Relaxed structures from a DFT study of these cases:
- S on Si's site with added H near the interface of SiO2 on Si(001)
- S on Si's site near the interface of SiO2 on Si(001)

They can include metastable forms and reference structures, such as a clean host or a free molecule. Learned potentials proposed many of the starting structures, and made any amorphous part.

A periodic cell (H7O86SSi165, charge -1), relaxed in r2SCAN:
259
Lattice="12.1738 0 0 0 12.1738 0 -0.3008 0.1299 29.8115" pbc="T T T"
O 5.978 6.067 0.097
Si 9.363 11.248 0.113
O 3.817 1.388 0.204
Si 2.468 8.949 0.405
Si 2.267 0.922 0.539
O 10.426 10.092 0.479
Si 4.489 5.552 0.639
Si 11.734 7.677 0.634
Si 7.12 10.564 0.632
Si 5.294 1.921 0.699
Si 11.914 3.908 0.734
Si 7.465 6.616 0.673
Si 9.565 3.285 0.895
O 9.879 0.312 1.002
Si 2.328 10.981 1.681
Si 3.524 7.339 1.825
Si 6.118 0.079 1.926
Si 1.122 2.432 1.948
Si 7.208 8.586 1.935
Si 10.914 9.431 1.925
Si 8.418 4.965 2.037
Si 12.107 5.868 1.985
Si 4.826 3.735 2.071
Si 9.666 1.394 2.219
Si 4.176 11.559 3.149
Si 5.33 8.007 3.246
Si 0.52 10.414 3.167
Si 2.924 3.138 3.318
Si 1.77 6.639 3.263
Si 9.045 9.089 3.332
Si 7.809 0.687 3.436
Si 11.587 1.779 3.448
Si 6.647 4.284 3.412
Si 10.252 5.554 3.39
Si 1.128 8.546 4.549
Si 3.548 1.218 4.568
Si 5.996 6.177 4.649
Si 4.751 9.803 4.633
Si 10.882 3.675 4.694
Si 2.369 4.915 4.727
Si 8.443 10.957 4.671
Si -0.045 12.107 4.726
Si 7.207 2.481 4.791
Si 9.654 7.341 4.766
Si 1.782 0.606 6.024
Si 5.335 1.835 6.026
Si 4.205 5.527 6.048
Si 11.525 7.968 6.026
Si 2.932 9.153 5.982
Si 6.592 10.368 6.014
Si 10.262 11.551 6.048
Si 9.069 3.07 6.079
Si 0.524 4.303 6.052
Si 7.802 6.735 6.068
Si 9.672 1.224 7.397
Si 1.144 2.451 7.373
Si 4.779 3.674 7.391
Si 8.437 4.899 7.417
Si -0.071 6.131 7.4
Si 3.567 7.35 7.39
Si 7.197 8.561 7.416
Si 10.878 9.753 7.424
Si 2.357 10.963 7.39
Si 5.985 12.195 7.383
Si 7.824 0.64 8.736
Si 11.492 1.856 8.745
Si 2.954 3.08 8.749
Si 6.609 4.268 8.762
Si 10.272 5.519 8.76
Si 1.753 6.721 8.761
Si 5.385 7.935 8.785
Si 9.036 9.143 8.773
Si 0.53 10.388 8.768
Si 4.173 11.571 8.756
Si -0.077 0.052 10.12
Si 3.558 1.247 10.097
Si 7.244 2.458 10.123
Si 10.911 3.691 10.115
Si 2.35 4.887 10.13
Si 5.988 6.086 10.148
Si 9.637 7.31 10.138
Si 1.1 8.537 10.105
Si 4.773 9.759 10.136
Si 8.431 10.999 10.101
Si 5.396 1.84 11.444
Si 1.741 0.666 11.489
Si 9.075 3.111 11.478
Si 0.541 4.319 11.509
Si 4.163 5.475 11.519
Si 7.822 6.672 11.518
Si 11.474 7.88 11.476
Si 2.927 9.123 11.454
Si 6.611 10.39 11.469
Si 10.255 11.629 11.46
Si 10.839 9.758 12.745
Si 9.693 1.306 12.834
Si 3.663 7.365 12.795
Si 7.219 8.552 12.795
Si 2.331 10.961 12.769
Si 6.001 12.221 12.828
Si 1.175 2.495 12.89
Si 4.816 3.627 12.85
Si 8.479 4.875 12.941
Si 0.073 6.157 12.864
Si 9.018 9.211 14.125
Si 0.48 10.359 14.072
Si 4.156 11.517 14.127
Si 7.829 0.763 14.158
Si 11.503 1.916 14.244
Si 10.423 5.554 14.169
Si 5.427 7.984 14.185
Si 3.066 2.959 14.271
Si 6.592 4.226 14.273
S 2.108 6.817 14.602
Si 9.738 7.413 15.444
Si 8.37 11.082 15.426
Si -0.095 12.145 15.44
Si 5.995 6.154 15.496
H 3.174 7.248 15.469
Si 3.609 1.075 15.607
Si 10.945 3.755 15.633
Si 0.968 8.724 15.64
Si 4.776 9.765 15.564
Si 7.166 2.408 15.752
Si 2.636 4.673 15.756
Si 7.959 6.594 16.647
Si 10.254 11.464 16.74
Si 1.799 0.116 16.814
Si 6.445 10.935 16.773
Si 8.919 3.572 16.886
Si 11.19 8.525 16.933
Si 2.823 9.396 16.858
Si 5.546 1.056 16.993
Si 0.695 4.322 16.958
Si 4.398 5.527 17.09
O 8.321 5.079 17.162
O 10.601 9.985 17.366
O 2.43 10.892 17.408
O 0.439 5.81 17.589
H 10.008 0.233 17.865
H 5.032 4.419 17.87
O 7.835 7.624 17.914
O 1.247 0.819 18.181
O 3.064 8.424 18.179
O 6.896 10.172 18.176
O 0.973 3.404 18.297
O 9.264 3.11 18.429
O 11.35 7.861 18.422
Si 4.152 7.308 18.66
Si 11.747 6.361 18.832
Si 7.03 8.687 18.812
O 10.42 5.467 19.001
O 5.534 8.103 18.992
Si 1.57 2.119 19.065
Si 4.604 1.369 19.189
O 3.187 2.208 19.243
Si 9.698 4.155 19.596
O 4.342 12.047 19.813
O 3.719 6.726 20.145
O 5.615 2.162 20.189
O 0.461 6.348 20.168
O 7.837 8.821 20.209
O 8.422 4.655 20.433
O 0.797 1.955 20.485
O 10.765 3.415 20.527
H 2.15 11.006 20.578
O 6.08 5.731 20.798
Si 3.476 11.402 21.044
O 7.997 1.472 21.063
H 2.418 7.981 21.111
O 8.721 11.149 21.138
O 10.592 0.871 21.152
Si 11.543 2.192 21.201
Si 4.713 6.365 21.391
Si 6.552 2.041 21.499
Si 7.284 4.934 21.518
Si 8.13 9.697 21.532
Si 9.106 0.449 21.649
Si 0.56 6.936 21.661
O 4.228 10.114 21.678
O 1.743 8.027 21.797
O 6.744 3.526 22.117
O 11.338 7.638 22.057
O 3.344 0.355 22.206
O 5.072 7.706 22.209
O 4.014 5.248 22.328
O 6.739 9.82 22.337
O 9.21 9.025 22.51
O 5.864 1.084 22.626
O 0.786 5.659 22.635
Si 5.245 9.266 22.59
O 11.781 2.639 22.741
O 7.787 5.847 22.763
Si 4.339 1.14 23.201
O 3.901 2.689 23.171
O 9.973 4.568 23.208
Si 10.405 8.23 23.218
O 9.014 0.556 23.267
Si 3.884 4.236 23.582
Si 11.004 3.509 23.862
Si 8.96 5.651 23.86
O 9.752 7.035 24.108
Si 1.081 5.304 24.173
O 11.295 9.148 24.221
O 4.98 9.435 24.191
O 2.464 4.504 24.295
O 11.289 0.234 24.458
Si 9.841 0.939 24.591
O 4.249 0.454 24.675
O -0.086 4.325 24.743
O 5.051 4.51 24.68
O 10.099 2.524 24.768
O 1.141 6.671 25.018
O 1.696 11.996 24.953
O 4.804 7.052 25.129
O 8.386 5.114 25.263
Si 5.433 8.507 25.445
O 7.061 8.491 25.596
Si 0.219 12.159 25.599
Si 3.087 12.277 25.749
Si 11.181 9.378 25.83
O 9.058 0.44 25.891
Si 4.947 5.62 25.857
O 9.587 9.427 26.088
O -0.242 10.751 26.295
Si 1.12 7.375 26.47
O 2.263 8.522 26.494
O 0.315 1.319 26.558
O 11.865 8.135 26.632
Si 8.072 9.261 26.612
O 2.911 1.394 26.72
Si 7.749 5.073 26.741
O 6.281 5.747 26.749
O 3.31 11.004 26.716
O 3.677 5.251 26.764
O 7.452 10.747 26.808
O 4.819 8.974 26.874
O 7.455 3.55 27.18
Si 3.324 9.479 27.25
Si 8.274 12.09 27.181
Si 1.559 1.926 27.452
O 1.752 3.547 27.609
O 1.384 6.205 27.58
O 7.268 1.033 27.753
Si 2.477 5.005 27.809
O 8.734 5.872 27.755
O 8.171 8.465 28.013
Si 7.284 2.514 28.402
O 9.321 11.721 28.355
Si 8.74 7.149 28.791
O 3.019 9.384 28.837
O 1.275 1.206 28.876
H -0.162 4.277 29.135
O 5.891 2.61 29.237
H 6.036 10.478 29.197
O 8.562 2.796 29.343
O 3.159 5.156 29.272
O 10.27 7.423 29.318
O 0.672 8.455 29.808

A periodic cell (H7O86SSi165, net moment 1 μB), relaxed in r2SCAN:
259
Lattice="12.1738 0 0 0 12.1738 0 -0.3008 0.1299 29.8115" pbc="T T T"
O 0.976 8.333 -0.001
O 5.979 6.079 0.099
Si 9.368 11.255 0.109
O 3.815 1.399 0.203
Si 2.469 8.957 0.404
Si 2.265 0.932 0.531
O 10.425 10.092 0.473
Si 4.492 5.561 0.638
Si 11.738 7.682 0.63
Si 7.123 10.573 0.624
Si 5.293 1.932 0.69
Si 11.915 3.919 0.72
Si 7.468 6.626 0.667
Si 9.567 3.292 0.884
O 9.892 0.31 1.008
Si 2.326 10.992 1.673
Si 3.527 7.349 1.823
Si 6.119 0.089 1.913
Si 1.123 2.446 1.937
Si 7.211 8.597 1.927
Si 10.915 9.437 1.918
Si 8.424 4.976 2.027
Si 12.113 5.874 1.979
Si 4.831 3.745 2.066
Si 9.67 1.404 2.209
Si 4.177 11.573 3.134
Si 5.334 8.02 3.237
Si 0.52 10.427 3.157
Si 2.925 3.154 3.306
Si 1.773 6.65 3.257
Si 9.047 9.103 3.325
Si 7.81 0.7 3.42
Si 11.591 1.795 3.437
Si 6.654 4.296 3.401
Si 10.257 5.564 3.38
Si 3.552 1.234 4.548
Si 1.131 8.56 4.538
Si 6.002 6.188 4.636
Si 4.753 9.82 4.617
Si 10.886 3.687 4.684
Si 2.373 4.927 4.719
Si 8.445 10.975 4.659
Si -0.045 12.122 4.71
Si 7.217 2.494 4.775
Si 9.66 7.354 4.753
Si 1.784 0.623 6
Si 5.341 1.853 6.001
Si 0.526 4.316 6.04
Si 4.211 5.538 6.034
Si 11.528 7.986 6.015
Si 2.936 9.169 5.966
Si 6.591 10.39 5.995
Si 10.263 11.575 6.036
Si 9.076 3.078 6.069
Si 7.809 6.745 6.052
Si 5.997 0.05 7.362
Si 9.676 1.24 7.401
Si 1.147 2.462 7.356
Si 4.787 3.684 7.375
Si 8.442 4.906 7.4
Si -0.07 6.146 7.383
Si 3.574 7.364 7.371
Si 7.195 8.577 7.384
Si 10.879 9.778 7.405
Si 2.364 10.987 7.365
Si 7.824 0.655 8.738
Si 11.504 1.873 8.744
Si 2.962 3.077 8.724
Si 6.618 4.272 8.746
Si 10.274 5.534 8.743
Si 1.756 6.735 8.736
Si 9.022 9.177 8.738
Si 0.533 10.429 8.738
Si 4.183 11.608 8.721
Si 5.395 7.947 8.761
Si -0.065 0.076 10.129
Si 3.566 1.258 10.096
Si 7.248 2.475 10.129
Si 10.912 3.71 10.112
Si 2.378 4.894 10.089
Si 6.006 6.089 10.117
Si 9.591 7.334 10.084
Si 1.119 8.575 10.052
Si 4.805 9.806 10.074
Si 8.431 11.01 10.103
Si 11.422 7.994 11.364
Si 2.959 9.195 11.367
Si 1.757 0.682 11.507
Si 5.398 1.85 11.452
Si 9.088 3.122 11.484
Si 0.594 4.281 11.483
Si 4.192 5.448 11.484
Si 7.818 6.683 11.511
Si 6.607 10.392 11.467
Si 10.255 11.651 11.454
Si -0.065 6.19 12.664
Si 3.542 7.357 12.674
Si 9.698 1.315 12.843
Si 7.13 8.521 12.804
Si 10.796 9.782 12.757
Si 2.312 10.951 12.778
Si 5.993 12.219 12.831
Si 4.839 3.631 12.881
Si 8.517 4.899 12.94
Si 1.211 2.504 12.951
S 1.629 7.057 13.762
Si 8.954 9.195 14.115
Si 0.446 10.362 14.101
Si 4.147 11.491 14.127
Si 7.829 0.753 14.159
Si 10.447 5.592 14.228
Si 5.293 7.905 14.186
Si 11.51 1.913 14.261
Si 6.634 4.221 14.29
Si 3.116 2.948 14.353
H 2.566 5.849 15.414
Si 8.348 11.065 15.425
Si 5.982 6.118 15.522
Si 9.739 7.463 15.479
Si -0.122 12.145 15.484
Si 3.607 1.007 15.637
Si 0.894 8.661 15.628
Si 4.751 9.728 15.558
Si 11.001 3.759 15.654
Si 7.186 2.387 15.767
Si 2.81 4.54 16.047
Si 7.956 6.602 16.648
Si 2.804 9.274 16.811
Si 6.43 10.902 16.779
Si 10.208 11.469 16.775
Si 8.945 3.574 16.893
Si 1.789 12.206 16.855
Si 5.548 1.03 17.012
Si 11.181 8.574 16.997
Si 0.74 4.257 17.061
O 8.339 5.081 17.127
Si 4.61 5.389 17.288
O 2.354 10.752 17.373
O 10.55 10.011 17.455
O 0.474 5.76 17.641
H 9.929 0.273 17.86
O 7.807 7.599 17.933
H 5.424 4.412 18.067
O 3.071 8.266 18.091
O 6.91 10.156 18.174
O 1.296 0.707 18.254
O 9.277 3.114 18.432
O 0.868 3.278 18.365
O 11.358 7.84 18.443
Si 4.193 7.251 18.702
Si 7.03 8.681 18.837
Si 11.763 6.343 18.862
O 10.432 5.452 19.017
O 5.52 8.134 19.026
Si 1.561 2.033 19.125
Si 4.596 1.35 19.211
O 3.179 2.198 19.246
Si 9.718 4.138 19.619
O 4.316 12.025 19.812
O 5.607 2.143 20.203
O 0.472 6.34 20.197
O 3.725 6.726 20.191
O 7.848 8.814 20.221
O 8.435 4.633 20.447
O 10.793 3.385 20.527
O 0.81 1.875 20.55
H 2.14 10.985 20.608
O 6.088 5.727 20.812
O 7.996 1.468 21.068
O 8.711 11.145 21.143
Si 3.468 11.383 21.064
O 10.585 0.853 21.176
Si 11.547 2.162 21.238
H 2.447 7.948 21.163
Si 4.727 6.354 21.432
Si 6.552 2.033 21.513
Si 7.294 4.925 21.53
Si 8.134 9.693 21.549
Si 9.095 0.441 21.665
Si 0.568 6.932 21.692
O 4.23 10.097 21.687
O 1.751 8.022 21.825
O 6.742 3.519 22.124
O 11.345 7.639 22.071
O 3.353 0.348 22.214
O 5.088 7.697 22.24
O 6.741 9.815 22.347
O 4.027 5.235 22.358
O 9.218 9.028 22.523
O 5.868 1.075 22.639
Si 5.25 9.261 22.609
O 0.788 5.651 22.658
O 11.778 2.631 22.768
O 7.797 5.843 22.767
Si 4.344 1.131 23.216
O 3.905 2.679 23.189
O 9.982 4.571 23.218
Si 10.413 8.233 23.233
O 8.998 0.553 23.28
Si 3.886 4.223 23.612
Si 11.001 3.507 23.884
Si 8.968 5.654 23.869
O 9.756 7.038 24.119
Si 1.081 5.295 24.198
O 11.304 9.152 24.232
O 4.981 9.438 24.206
O 2.464 4.493 24.318
O 11.279 0.236 24.466
Si 9.831 0.94 24.601
O 4.252 0.442 24.686
O 5.052 4.499 24.709
O 10.085 2.525 24.78
O -0.087 4.318 24.767
O 1.14 6.665 25.038
O 1.692 12 24.957
O 4.812 7.049 25.137
O 8.386 5.117 25.268
Si 5.437 8.506 25.456
O 7.065 8.491 25.601
Si 0.215 12.165 25.602
Si 11.184 9.385 25.84
Si 3.084 12.275 25.756
O 9.044 0.445 25.898
Si 4.951 5.622 25.875
O 9.589 9.437 26.091
O -0.241 10.759 26.306
Si 1.117 7.378 26.485
O 2.263 8.521 26.505
O 0.311 1.329 26.555
O 11.865 8.142 26.645
Si 8.075 9.264 26.614
O 2.909 1.397 26.724
Si 7.752 5.073 26.746
O 3.306 11.005 26.726
O 3.676 5.267 26.782
O 6.285 5.749 26.767
O 7.447 10.745 26.82
O 4.822 8.974 26.884
O 7.459 3.546 27.174
Si 8.265 12.091 27.186
Si 3.326 9.48 27.254
Si 1.556 1.934 27.448
O 1.752 3.554 27.612
O 1.378 6.211 27.599
O 7.256 1.03 27.765
Si 2.473 5.012 27.818
O 8.74 5.865 27.763
O 8.178 8.466 28.014
Si 7.281 2.516 28.398
O 9.322 11.731 28.356
Si 8.745 7.149 28.787
O 3.026 9.388 28.845
O 1.269 1.214 28.874
H -0.16 4.293 29.124
O 5.888 2.627 29.234
H 6.038 10.484 29.191
O 8.558 2.797 29.342
O 3.154 5.158 29.284
O 10.274 7.422 29.32

A periodic cell (H7O86SSi165, charge +1), relaxed in r2SCAN:
259
Lattice="12.1738 0 0 0 12.1738 0 -0.3008 0.1299 29.8115" pbc="T T T"
O 0.991 8.317 -0.001
O 5.993 6.058 0.102
Si 9.381 11.237 0.097
O 3.836 1.372 0.213
Si 2.485 8.941 0.4
Si 2.284 0.912 0.532
O 10.439 10.077 0.471
Si 4.504 5.542 0.634
Si 11.751 7.666 0.623
Si 7.136 10.551 0.618
Si 5.314 1.907 0.696
Si 11.931 3.896 0.727
Si 7.482 6.605 0.666
Si 9.583 3.272 0.885
O 9.895 0.29 1.006
Si 2.344 10.97 1.678
Si 3.541 7.329 1.822
Si 6.137 0.062 1.919
Si 1.138 2.419 1.942
Si 7.223 8.576 1.927
Si 10.927 9.418 1.913
Si 8.434 4.951 2.029
Si 12.124 5.856 1.976
Si 4.842 3.723 2.066
Si 9.682 1.38 2.209
Si 4.197 11.541 3.142
Si 5.347 7.995 3.24
Si 0.535 10.4 3.156
Si 2.941 3.123 3.311
Si 1.787 6.624 3.254
Si 9.06 9.078 3.323
Si 7.826 0.672 3.428
Si 11.605 1.762 3.438
Si 6.664 4.268 3.406
Si 10.269 5.54 3.378
Si 1.144 8.532 4.537
Si 3.566 1.201 4.555
Si 6.013 6.162 4.64
Si 4.775 9.787 4.632
Si 10.901 3.658 4.677
Si 2.384 4.9 4.718
Si 8.46 10.945 4.664
Si -0.031 12.089 4.715
Si 7.224 2.462 4.784
Si 9.671 7.328 4.752
Si 1.798 0.586 6.007
Si 5.35 1.808 6.017
Si 0.538 4.285 6.038
Si 4.222 5.506 6.036
Si 11.54 7.954 6.013
Si 2.949 9.136 5.97
Si 6.62 10.354 6.016
Si 10.278 11.536 6.04
Si 9.094 3.049 6.062
Si 7.821 6.721 6.056
Si 9.682 1.205 7.39
Si 1.153 2.428 7.354
Si 4.796 3.65 7.377
Si 8.465 4.88 7.391
Si -0.057 6.116 7.381
Si 3.588 7.332 7.374
Si 7.232 8.544 7.416
Si 10.893 9.736 7.414
Si 2.373 10.946 7.376
Si 6 12.175 7.39
Si 7.841 0.623 8.739
Si 11.508 1.827 8.734
Si 2.967 3.038 8.724
Si 6.646 4.232 8.727
Si 10.291 5.506 8.746
Si 1.769 6.699 8.737
Si 0.541 10.382 8.75
Si 5.409 7.92 8.763
Si 9.071 9.127 8.789
Si 4.179 11.544 8.756
Si 3.559 1.216 10.1
Si 7.257 2.445 10.126
Si 10.9 3.664 10.088
Si 2.388 4.862 10.088
Si 6.065 6.062 10.078
Si 1.135 8.53 10.071
Si 4.79 9.733 10.133
Si 8.441 10.982 10.108
Si -0.074 12.203 10.122
Si 9.67 7.279 10.157
Si 5.399 1.819 11.436
Si 0.582 4.207 11.448
Si 4.258 5.411 11.417
Si 1.743 0.615 11.497
Si 9.088 3.103 11.488
Si 7.838 6.669 11.521
Si 11.523 7.935 11.479
Si 2.924 9.116 11.457
Si 6.611 10.382 11.47
Si 10.257 11.619 11.467
Si 3.663 7.257 12.704
Si 9.688 1.294 12.846
Si 4.856 3.62 12.84
Si -0.006 6.041 12.762
Si 7.166 8.533 12.797
Si 10.797 9.756 12.789
Si 2.296 10.92 12.822
Si 5.978 12.206 12.829
Si 1.179 2.438 12.915
Si 8.517 4.891 12.949
S 1.968 6.4 13.915
Si 7.803 0.76 14.148
Si 8.956 9.194 14.148
Si 0.415 10.358 14.139
Si 4.117 11.542 14.146
Si 5.342 7.967 14.189
Si 11.485 1.903 14.274
Si 3.077 2.986 14.26
Si 6.615 4.226 14.289
Si 10.424 5.595 14.286
Si 8.305 11.079 15.419
Si 2.507 4.88 15.533
Si 5.981 6.159 15.492
H 0.6 7.446 15.518
Si 9.732 7.487 15.547
Si 11.994 12.141 15.515
Si 3.577 1.108 15.63
Si 4.688 9.763 15.576
Si 10.914 3.737 15.681
Si 7.143 2.384 15.76
Si 0.756 8.853 15.902
Si 7.929 6.604 16.677
Si 1.75 0.168 16.833
Si 6.386 10.916 16.776
Si 10.104 11.55 16.817
Si 8.865 3.559 16.913
Si 0.641 4.457 16.931
Si 2.76 9.427 16.93
Si 5.517 1.048 17.009
Si 4.256 5.664 16.982
O 8.254 5.066 17.135
Si 11.01 8.719 17.187
O 2.391 10.947 17.419
H 4.59 4.365 17.645
O 0.344 5.917 17.591
O 10.326 10.128 17.628
H 9.822 0.447 17.809
O 7.813 7.623 17.942
O 1.211 0.917 18.171
O 1.168 3.514 18.159
O 6.863 10.167 18.168
O 3.025 8.486 18.255
O 9.201 3.112 18.45
O 11.204 7.921 18.591
Si 4.106 7.347 18.695
Si 7.009 8.696 18.838
Si 11.654 6.4 18.88
Si 1.604 2.216 19.036
O 10.347 5.468 18.952
O 5.511 8.102 18.979
Si 4.61 1.363 19.219
O 3.214 2.23 19.237
Si 9.642 4.172 19.608
O 4.32 12.042 19.812
O 3.696 6.717 20.15
O 5.643 2.15 20.185
O 0.396 6.313 20.186
O 7.822 8.844 20.216
O 0.789 2.106 20.426
O 8.377 4.683 20.434
O 10.739 3.464 20.515
H 2.129 11.027 20.595
O 6.047 5.733 20.803
O 10.613 0.909 21.113
O 8.021 1.5 21.07
H 2.393 7.977 21.105
O 8.732 11.171 21.114
Si 3.458 11.411 21.064
Si 11.538 2.25 21.186
Si 4.692 6.371 21.413
Si 6.567 2.042 21.513
Si 7.251 4.947 21.54
Si 8.128 9.731 21.54
Si 9.134 0.467 21.636
Si 0.528 6.936 21.674
O 4.208 10.12 21.686
O 1.687 8.056 21.753
O 6.728 3.53 22.127
O 11.302 7.627 22.064
O 3.346 0.377 22.209
O 5.061 7.727 22.194
O 6.726 9.856 22.322
O 3.991 5.265 22.35
O 9.203 9.056 22.515
O 5.872 1.076 22.622
O 0.8 5.672 22.645
Si 5.241 9.285 22.597
O 11.776 2.68 22.724
O 7.761 5.861 22.773
Si 4.351 1.147 23.211
O 3.921 2.697 23.167
O 9.959 4.591 23.203
Si 10.386 8.243 23.23
O 9.052 0.551 23.25
Si 3.877 4.237 23.6
Si 10.992 3.532 23.859
Si 8.942 5.666 23.866
O 9.718 7.056 24.116
Si 1.082 5.307 24.187
O 11.297 9.15 24.221
O 4.992 9.441 24.196
O 2.452 4.483 24.306
O 11.316 0.253 24.452
Si 9.862 0.942 24.585
O 4.265 0.457 24.679
O -0.102 4.345 24.745
O 5.048 4.515 24.689
O 10.096 2.532 24.753
O 1.16 6.673 25.03
O 1.716 11.998 24.958
O 4.818 7.056 25.124
O 8.376 5.111 25.264
Si 5.448 8.51 25.448
O 7.075 8.49 25.595
Si 0.237 12.165 25.598
Si 11.192 9.384 25.831
Si 3.105 12.279 25.757
O 9.073 0.435 25.878
Si 4.952 5.629 25.863
O 9.6 9.431 26.094
O -0.232 10.758 26.291
Si 1.131 7.381 26.48
O 2.275 8.526 26.505
O 0.33 1.324 26.559
O 11.877 8.142 26.635
Si 8.084 9.26 26.612
O 2.928 1.4 26.726
Si 7.749 5.072 26.744
O 3.329 11.009 26.727
O 3.677 5.27 26.768
O 6.283 5.75 26.761
O 7.463 10.745 26.811
O 4.836 8.974 26.878
O 7.458 3.55 27.183
Si 8.291 12.087 27.169
Si 3.341 9.482 27.252
Si 1.573 1.931 27.45
O 1.76 3.551 27.613
O 1.387 6.212 27.595
O 7.285 1.027 27.748
Si 2.481 5.011 27.811
O 8.743 5.865 27.755
O 8.183 8.464 28.016
O 9.34 11.72 28.347
Si 7.299 2.506 28.396
Si 8.754 7.144 28.781
O 3.041 9.383 28.845
O 1.29 1.208 28.877
H -0.141 4.264 29.13
O 5.912 2.599 29.245
H 6.04 10.462 29.193
O 8.58 2.785 29.338
O 3.167 5.151 29.277
O 10.285 7.41 29.316
